formula  space group  method  remark  energy of mixing from ZrN and HfN in the Fm-3m structure [meV/atom]
cubic Hf3ZrN4  Pm-3m, cubic  DFT-PBE  doubtful: it includes the strain energy of another functional's geometry  -12.46